Calculated properties

Q: What does r2SCAN+rVV10 give for one He atom in amorphous ZrO2 (at one cell's lowest site, centred 2.38 Å from the nearest atom of the undisturbed glass, closest contact He to O 2.45 Å, at rest) (remark: a learned potential made the glass)?
A: The Bader effective charge of helium is -0.03 e, the maximum host-atom displacement is 0.07 Å and the E_strain (glass) is 0.02 eV.

Task: estimate the DFT (PBEsol) result for ZrO2:Mg (Pca2₁, 6.25% cation-site substitution, 3.12% of O sites vacant for charge balance) (zero pressure, single Zr30Mg2O62 SQS realization, uniform (no nucleation or domain walls) switching through the tetragonal phase) (remark: not checked against measurements).
Answer: polarization switching barrier 12.1 meV per formula unit, energy of the switched state relative to the initial state, with the dopant sites unchanged 0.4 meV per formula unit and spontaneous polarization Ps (half the switched charge along c) 45.0 μC cm⁻²

Q: What does scalar-relativistic CCSD(T) give for a free pair of neutral vanadium and osmium atoms (lowest electronic state found, relative to the separated-atom limit) (remark: not checked against measurements)?
A: The interaction potential at an internuclear distance of 0.4 Å is 4421.7 eV, the interaction potential at an internuclear distance of 0.45 Å is 3088.0 eV, the interaction potential at an internuclear distance of 0.5 Å is 2216.4 eV, the interaction potential at an internuclear distance of 0.6 Å is 1210.2 eV, the interaction potential at an internuclear distance of 0.7 Å is 673.9 eV and the interaction potential at an internuclear distance of 0.8 Å is 378.1 eV.

Q: What does DFT (PBEsol) give for the band of the Si-H stretch of SiH bonded to Ge and two Si (one mode per cell) at the reacting site before the step SiH2Cl* → SiH* + HCl(g) (at two bonded surface atoms (Ge-SiH2Cl and Ge-H)) on H/Si(110) (H-capped everywhere but the reacting site) (lateral cell size 1.3 nm²) (remark: not checked against measurements)?
A: The IIR per cell (E ⊥ surface) is 4.2 km/mol.

Task: estimate the r2SCAN on HSE06 geometries result for the B_Si–H_i pair in quartz (silica) (P3_221) (charge -1, spin 1/2, about C1 symmetry, nucleus: H with 6 O at 2.21 to 2.49 Å and 2 Si at 2.37 to 2.47 Å, part of the defect and with the most spin) (remark: this charge is never the stable one).
Answer: ¹H Fermi contact coupling 1426 MHz, ¹H anisotropic hyperfine constant b (A∥ = a + 2b) 3.23 MHz and integrated spin magnetization in the atom's Voronoi volume 0.800 electrons

Task: estimate the CCSD(T)//PBE0-D3(BJ) result for the gas-phase reaction SiI(CH3)3 → Si(CH3)3 + I (remark: not checked against measurements).
Answer: ΔH_298K of reaction 339.8 kJ mol⁻¹

Task: estimate the hybrid DFT (HSE06) result for B on C's site next to interstitial H in C (Fd-3m) (in its lowest form at each charge) (remark: the pair may not be bound).
Answer: formation energy change ΔE_form at the VBM for defect charge -1 and a -1.5% hydrostatic change in cell volume 294 meV, formation energy change ΔE_form at the VBM for defect charge -1 and a +1.5% hydrostatic change in cell volume -290 meV, E_f(ε) − E_f(0) for charge state q = -1 with EF at the VBM, biaxial strain ε = -2% in the (001) plane, most favorable orientation 486 meV, E_f(ε) − E_f(0) for charge state q = -1 with EF at the VBM, biaxial strain ε = +2% in the (001) plane, most favorable orientation -965 meV, strain-induced shift in formation energy for the lowest-energy defect orientation, uniaxial stress along [110], -1% strain, q = -1, EF = E_VBM 12 meV and strain-induced shift in formation energy for the lowest-energy defect orientation, uniaxial stress along [110], +1% strain, q = -1, EF = E_VBM -348 meV

Task: estimate the ωB97M-V//ωB97X-D3(BJ) result for gaseous Zn(NEt2)2 (name: bis(diethylamido)zinc).
Answer: ΔE_relax (cation, neutral geometry → cation geometry) -0.22 eV

Task: estimate the r2SCAN on r2SCAN+rVV10 geometries result for N-doped 180° (100) domain wall (N on the O site) in the polar orthorhombic Pca2_1 phase of HfO2 (same tetragonal distortion in both domains, no polar-layer offset, q = -1, defect at nonpolar parent coordinates (0.25, 0.75, 0.25), 3-coordinate O site, 51 Å² of DW per defect, DW motion without O leaving its cation tetrahedron) (remark: not checked against measurements; depends on the cell's width).
Answer: intrinsic domain-wall motion barrier (no defect) for the same wall area 0.321 eV

Task: estimate the RPBE//r2SCAN+rVV10 result for the reaction Mg* + 2 Cl* + 2 HCOOH(g) → Mg vacancy + Mg(HCOO)2(g) + 2 HCl(g) at a top Mg atom (originally bonded to 5 Cl) on MgCl2(10-14) (1.56 nm² cell) (remark: r2SCAN+rVV10 missed its lab check on which materials etch).
Answer: energy of the overall reaction per atom removed 1.71 eV

Q: What does r2SCAN ΔSCF on r2SCAN+rVV10 geometries give for a surface Al atom (bonded to 5 O, and to S of the adsorbate; 0.8 Å below the adsorbate-free surface's top heavy atom) beside the adsorbed product of the step OH* + EtSH → SEt* + H2O on hydroxylated alpha-phase Al2O3 (0001) with 15.3 × 10¹⁴ bridging OH groups per cm² (adsorbate coverage of 0.73 per nm²) (remark: its lab check passed, but had no case like this; its calibration, in a metal, may not carry over; the product may have lower forms)?
A: The aluminum 2p3/2 ionisation energy referred to the adsorbate-free surface's vacuum level after calibration against a single measured line is 77.72 eV.

Task: estimate the DFT (r2SCAN) result for oxygen-deficient ferroelectric o-phase HfO2 (Pca2_1), uncompensated, O-site vacancy fraction 1.56% ((001) film at -2% biaxial strain, Hf32O63 cell, uniform polarization reversal through the tetragonal structure) (remark: not checked against measurements).
Answer: polarization switching barrier 85.2 meV per formula unit, energy of the switched state relative to the initial state, with the dopant sites unchanged 0.0 meV per formula unit and spontaneous polarization Ps (half the switched charge along c) 59.0 μC cm⁻²